First-principles data

Task: estimate the r2SCAN+rVV10 with HSE06 band edges result for a fluorine-for-selenium substitution (F_Se) in CdMgSe2 (P-4m2, #115) (remark: further charges may be stable).
Answer: trap level E_t − E_v (-1/+1) 1.91 eV and trap depth E_c − E_t (-1/+1) 0.58 eV

Q: What does r2SCAN with HSE06 band edges give for Se vacancy in Mg2ZnSeS2 (Cmc21) (in the growth that favours it most)?
A: The defect formation energy with E_F halfway between the VBM and CBM is 2.20 eV.

Task: estimate the DFT (r2SCAN) result for Sn3La5O(101) (I4/mcm, #140) (terminated by half a layer of La, with Sn beneath).
Answer: vacuum work function 2.57 eV

Q: What does DFT (r2SCAN) give for a defect pair of a nitrogen-for-oxygen substitution and hydrogen at an interstitial site (N_O–H_i) in rutile germanium dioxide (P4_2/mnm, #136)?
A: The metastable trap level E_t − E_v (+1/+2) is -0.99 eV.

Q: What does r2SCAN with HSE06 band edges give for hydrogen at an interstitial site (H_i) in germanium-I?
A: The trap level E_t − E_v (-1/+1) is 0.40 eV and the trap depth E_c − E_t (-1/+1) is 0.37 eV.

Q: What does r2SCAN with HSE06 band edges give for a lanthanum-for-strontium substitution (La_Sr) in Sr2MgMoO6 (strontium magnesium molybdate) (I4/m, #87) (remark: further charges may be stable; Its formation energy is below zero at every Fermi level, so either the crystal takes up this defect in bulk, or a competing phase that would limit it isn't listed)?
A: The spectral width of the emission at T = 300 K (h⁺ capture, initial q = 0) is 0.60 eV.

Q: What does r2SCAN+rVV10 give for Te2SO7(110) (Pmn2_1, #31) (terminated by 2 O, with O beneath)?
A: The E_surf is 0.50 J/m².

Task: estimate the DFT (r2SCAN) result for Ti5Te (Cmmm, #65).
Answer: N(E_F) with SOC 0.75 per eV per atom